DFT results

With r2SCAN on HSE06 geometries, we obtain for W on Hf's site next to a vacancy of O in monoclinic HfO2 in P21/c (charge +2, spin 1, on the O site with 3 Hf at a mean 2.08 Å, about C1 symmetry, nucleus: O with 1 W at 2.00 Å and 2 Hf at 2.12 to 2.14 Å, 2.0 Å from the atom with the most spin) (remark: in a test radical the isotropic part was over 25% off the all-electron value) an a_iso(¹⁷O) of -4.62 MHz and an electron–nuclear dipolar coupling constant T for ¹⁷O (A∥ = A_iso + 2T) of -3.53 MHz. With PBEsol on HSE06 geometries, we obtain for Al on Mg's site next to Ti on Mg's site in MgO in Fm-3m (charge +1, spin 1, about C2v symmetry, nucleus: O with 5 Mg at 2.08 to 2.12 Å and 1 Ti at 2.14 Å, 2.14 Å from the atom with the most spin, mean of 2 alike) an a_iso(¹⁷O) of -1.40 MHz, an electron–nuclear dipolar coupling constant T for ¹⁷O (A∥ = A_iso + 2T) of -2.04 MHz and a ∫(ρ↑ − ρ↓) dV over the atom's Voronoi cell of 0.038 electrons. With PBEsol on HSE06 geometries, we obtain for the Ti_Zr-Sc_Zr complex in baddeleyite (zirconia) (charge 0, spin 1/2, about C1 symmetry, nucleus: O with 3 Zr at 2.06 to 2.23 Å, 2.59 Å from the atom with the most spin) (remark: a lower, rearranged state exists) an a_iso(¹⁷O) of -11.2 MHz, an electron–nuclear dipolar coupling constant T for ¹⁷O (A∥ = A_iso + 2T) of -18.9 MHz, a nuclear quadrupole coupling constant of ¹⁷O of -2.15 MHz and a ∫(ρ↑ − ρ↓) dV over the atom's Voronoi cell of 0.122 electrons. Calculations on the point defect Mn_Ti in antiferrodistortive strontium titanate (charge -1, spin 2, about C1 symmetry, nucleus: O with 1 Ti at 1.83 Å, 1 Mn at 2.09 Å and 4 Sr at 2.65 to 2.82 Å, 2.09 Å from the atom with the most spin, mean of 2 alike) with DD-PBE0 on HSE06 geometries (remark: some of the distortion may be the host's own) yield an a_iso(¹⁷O) of -16.5 MHz, an electron–nuclear dipolar coupling constant T for ¹⁷O (A∥ = A_iso + 2T) of -1.86 MHz, a nuclear quadrupole coupling constant of ¹⁷O of -0.40 MHz and a ∫(ρ↑ − ρ↓) dV over the atom's Voronoi cell of 0.063 electrons. Calculations on Ti on Hf's site in HfSiO4 in I41/amd (charge +1, spin 1/2, about C1 symmetry, nucleus: O with 1 Si at 1.65 Å, 1 Ti at 2.08 Å and 1 Hf at 2.32 Å, 2.63 Å from the atom with the most spin) with DD-PBE0 on HSE06 geometries yield an a_iso(¹⁷O) of -9.00 MHz, an electron–nuclear dipolar coupling constant T for ¹⁷O (A∥ = A_iso + 2T) of -4.08 MHz, a nuclear quadrupole coupling constant of ¹⁷O of 4.14 MHz and a ∫(ρ↑ − ρ↓) dV over the atom's Voronoi cell of 0.022 electrons. Calculations on Tc on Ti's site in rutile TiO2 in P42/mnm (charge -2, spin 3/2, about Cs symmetry, nucleus: O with 2 Ti at 1.86 to 1.94 Å and 1 Tc at 2.05 Å, 2.05 Å from the atom with the most spin, mean of 2 alike) with DD-PBE0 on HSE06 geometries (remark: this charge is never the stable one) yield an a_iso(¹⁷O) of -0.52 MHz, an electron–nuclear dipolar coupling constant T for ¹⁷O (A∥ = A_iso + 2T) of -1.71 MHz, a nuclear quadrupole coupling constant of ¹⁷O of -2.67 MHz and a ∫(ρ↑ − ρ↓) dV over the atom's Voronoi cell of 0.039 electrons. With HSE, we obtain for the Zr_Al-Si_Al complex in corundum (alumina) (charge -1, spin 1/2, about C1 symmetry, nucleus: O with 1 Si at 1.75 Å and 3 Al at 1.87 to 2.13 Å, 3.58 Å from the atom with the most spin) (remark: this charge is never the stable one) an a_iso(¹⁷O) of -9.10 MHz, an electron–nuclear dipolar coupling constant T for ¹⁷O (A∥ = A_iso + 2T) of -1.01 MHz, a nuclear quadrupole coupling constant of ¹⁷O of 2.83 MHz, an EFG asymmetry (V_xx − V_yy)/V_zz of 0.78, a ∫(ρ↑ − ρ↓) dV over the atom's Voronoi cell of 0.008 electrons and a local s-channel spin population (PAW-sphere projection) of 0.001 electrons. With PBEsol on HSE06 geometries, we obtain for the point defect Mo_Zn in B4 zinc oxide (charge +3, spin 1/2, about Cs symmetry, nucleus: O with 1 Mo at 1.96 Å and 3 Zn at 2.09 to 2.13 Å, 1.96 Å from the atom with the most spin) an a_iso(¹⁷O) of 0.01 MHz, an electron–nuclear dipolar coupling constant T for ¹⁷O (A∥ = A_iso + 2T) of -9.38 MHz, a nuclear quadrupole coupling constant of ¹⁷O of 1.21 MHz and a ∫(ρ↑ − ρ↓) dV over the atom's Voronoi cell of 0.063 electrons.